DFT results

- Hf$_3$Pd$_2$In$_3$ (P-62m): DFT-r2SCAN energy of formation -0.51 eV/atom